| formula | space group | system | method | remark | H − H(Imma) [meV atom⁻¹] |
|---|---|---|---|---|---|
| SnSi2 | Fm-3m | at 3 GPa | PW91 | doubtful: it includes the strain energy of another functional's geometry | 609.9 |